DFT results

SnGe5 (P21/m) | r²SCAN | shortest distance between two atoms other than H: 2.444 Å
monoclinic Ge5 Si1 (P2$_1$, monoclinic) | HSE | shortest distance between two atoms other than H: 2.427 Å